Simulation summary

At the r2SCAN level, Ir_In in c-diindium trioxide (charge 0, on the In site with 6 O at 2.18 Å, atom: In with 6 O at 2.14 to 2.22 Å, 3.3 Å from the defect) shows a ground-state partial charge on indium from Bader analysis of 1.91 e and an In Bader charge variation ΔQ with respect to the perfect lattice of -0.02 e.